Calculated properties

Formula  Space group  Case  Method  Remark  Total magnetization of the cell [μB]  Largest local magnetic moment (spin contribution) [μB]
NaCaCoH6  F-43m  neutral Na vacancy, 36-atom cell  r2SCAN+rVV10  -  1  0.289
Pb2ScTaO6  Pmm2  Cl substituting for O (site 3 of 5), 8.33% Cl  PBE0  doubtful  0.000  0.000
NaPbIrH6  F-43m  Sb substituting for Pb, 1 in 4  v2-sregTM  -  0.997  0.257
ordered HfS$_{0.5}$Se$_{1.5}$  P3m1, No. 156  neutral V$_{Se}$ defect (site 2 of 3), calculated in a cell of 24 atoms  r2SCAN+D3(BJ)  doubtful: the moment doesn't fit the electron count, so bands are partly filled on this k-mesh  1.672  0.250
Hf2ZrS4Se2  P3m1  I substituting for Se (next to 3 Hf), 1 in 8  r2SCAN+rVV10  doubtful  0.264  0.031
γ-Ta$_{2}$Ba$_{4}$O$_{9}$  P6$_{3}$/m, No. 176  Sn$_{Ta}$ defect, 1-in-4 replacement  r2SCAN meta-GGA  -  1  0.187
cubic CaSiO3 perovskite  Pm-3m  V substituting for Si, 1 in 8  DFT (PBEsol)  -  0.999  0.918
Cu2CdSnTe4  I-42m  Pb substituting for Cd, 1 in 4  r2SCAN+rVV10  -  0.000  0.000